First-principles data

TiNb6Mo3 (space group C2/m); DFT (r2SCAN); formation energy: -0.06 eV per atom
Mn4Fe3Al (space group C2/m); DFT (r2SCAN); volume: 13.1 Å³ per atom